crystal & case & functional & length of the Cu-C bond to the dissociating ligand before dissociation [Å] & length of the Cu-N bond to the dissociating ligand before dissociation [Å] & overall Wiberg-Mayer bond order between the leaving ligand and the rest of the complex & Bader fragment charge of the leaving ligand before dissociation [e] & unrelaxed electronic dissociation energy [kJ mol⁻¹] \\
\hline
gas-phase reaction Cu(dmp) → Cu + dmp & dmp: 3-dimethylaminopropyl & PBE0-D3(BJ) & 1.921 & 2.207 & 0.90 & -0.30 & 274 \\